First-principles data

r2SCAN+U gives Pt2AuCrO6 (C2/m) a density of 8.28 g/cm3 and an energy relative to competing phases of 113 meV atom⁻¹. r2SCAN predicts that Pd4Au3In (P4/mmm) has a shear elastic modulus of 38 GPa and a Young's modulus of 106 GPa. r2SCAN+D3 gives YSb4I15 (P-1) a calculated energy gap of 2.37 eV. r2SCAN gives Ba2CaH6 (110) (Fm-3m) (remark: perhaps lowered by a distortion) a specific surface energy of 0.15 J/m². r2SCAN gives Ti3Ir2SnO (Fd-3m) an atomic volume of 14.6 Å³/atom. HSEsol predicts that Au8In7SnSe16 (P-4) has an E_f of -0.40 eV atom⁻¹. r2SCANh predicts that Pr3CBr5 (C2/m) has an atomic volume of 31.0 Å³/atom. r2SCAN predicts that Er2Pt9Ga3 (010) (C2/c) has a work function of 4.81 eV. r2SCAN+rVV10, against HSE06's band edges predicts that Se on Br's site in Li2PdBr4 (Cmce) has a donor energy level below the bottom of the conduction band of 1.80 eV, a dopant acceptor ionization energy E_A − E_V of 1.53 eV and an energy separation between the deepest defect level and the nearest band edge of 0.74 eV. PBEsol predicts that YNiGe (Pnma) has a shear elastic modulus of 64 GPa and a Young's modulus of 162 GPa. r2SCAN+rVV10 gives V2TeO7 (Pca21) an energy of the self-trapped hole level above the valence band maximum of 2.15 eV and a self-trapped hole (STH) binding energy of 0.87 eV. r2SCAN predicts that Pb3TiO5 (P21) has a density of 7.66 g/cm3, an energy relative to competing phases of 32 meV atom⁻¹ and an atomisation energy per atom of 4.97 eV atom⁻¹.